First-principles data

Crystal; Functional; Remark; Binding energy at the most stable site (relative to the free atom, positive if bound) [eV]; Deepest-site energy referenced to an adatom on the defect-free sheet [eV]
one Si atom on free-standing graphene with a single C vacancy whose 3 rim atoms are replaced by N; HSE06-D3(BJ) on r2SCAN+rVV10 geometries; barely checked against measurements; 6.74; -6.21